Computed values

When PH3 adsorbed on the bare (110) facet of W (adsorbed without dissociation, 0.88/nm²) is calculated with rev-vdW-DF2 (remark: at best metastable, as a reacted form is lower in r2SCAN+rVV10), the d_min(P_ads-W_surf) is 2.48 Å.